First-principles data

Sn2PbSi5 (Cmm2, orthorhombic), -1% biaxial strain parallel to (001) / PET-OMat-S (machine-learned potential) / cell volume per atom 26.0 Å3/atom